Simulation summary

When the (110) surface of c-N4Zr3 [I-43d] (half a layer of Zr termination above ZrN) is calculated with r²SCAN, the γ_surf is 2.2 J m⁻².